CuBr$_{2}$ (C2/m, monoclinic); rev-vdW-DF2; density ρ 4.95 g cm⁻³; energy above the convex hull of competing phases -42 meV per atom; density of states at the Fermi energy 0.69 per eV per atom; vs measured: density 4.77 g/cm³ (monoclinic)
PtW (P4/mmm, tetragonal); PBE; density ρ 20.19 g cm⁻³; energy above the convex hull of competing phases 87 meV per atom; cohesive energy E$_{c}$ 7.14 eV per atom; density of states at the Fermi energy 0.73 per eV per atom
KNaPtTe2 (Pmmn); r2SCAN+rVV10; density ρ 5.81 g cm⁻³; energy above the convex hull of competing phases 28 meV per atom; cohesive energy E$_{c}$ 3.48 eV per atom
BiAgLaSb (P4/nmm, tetragonal); r2SCAN; density ρ 8.61 g cm⁻³; energy above the convex hull of competing phases -28 meV per atom; cohesive energy E$_{c}$ 3.70 eV per atom; density of states at the Fermi energy 0.22 per eV per atom
MnP-type NiSi (Pnma); r2SCAN; density ρ 6.06 g cm⁻³; cohesive energy E$_{c}$ 5.14 eV per atom; density of states at the Fermi energy 0.249 per eV per atom; vs measured: density 5.92 g/cm³
Be4SeF6 (F-43m); r2SCAN; density ρ 2.16 g cm⁻³; energy above the convex hull of competing phases 99 meV per atom; cohesive energy E$_{c}$ 5.03 eV per atom
GeNb$_{2}$O$_{6}$ (Cc, monoclinic); r2SCAN; density ρ 5.14 g cm⁻³; energy above the convex hull of competing phases 17 meV per atom; cohesive energy E$_{c}$ 6.29 eV per atom
NaIn5Se5S3 (R3m); r2SCAN+rVV10; density ρ 5.06 g cm⁻³; energy above the convex hull of competing phases 13 meV per atom; cohesive energy E$_{c}$ 3.45 eV per atom